rev-vdW-DF2 predicts that the band of the bend of OH bonded to Hf and Si (one mode per cell) at the reacting site before the step O-HfCl2(OH)* + H2O → O-HfCl(OH)2* + HCl (earlier: HfCl4 binds at O-H and loses Cl as HCl, then H2O replaces the grafted group's Cl with OH, releasing HCl) on (101)-oriented alpha-cristobalite SiO$_{2}$ with 4.9 Q3 Si-OH surface sites per nm² (A$_{cell}$ = 1.6 nm²) (remark: such values missed their lab check in r2SCAN+rVV10) has a harmonic wavenumber of 1019 cm-1.